amorphous InGaZnO4 with 6.9 OH per nm², surface Zn atom (bonded to 3 O, and to O of the adsorbate; 0.8 Å below the adsorbate-free surface's top heavy atom) beside intact adsorbed MoO2Cl2, coverage 0.86 per nm² | HSE06 ΔSCF on r2SCAN+rVV10 geometries (remark: its lab check passed, but had no case like this; one small patch, and a learned potential made the glass; the surface is metastable, as it has a lower form; partly dissociated, with a bond stretched by over 18%; its calibration, in a metal, may not carry over; at best metastable, as a reacted form is lower; a bond of the surface opens) | core-level Zn 2p3/2 binding energy (from the vacuum level of the adsorbate-free surface, calibrated to one measured line): 1026.24 eV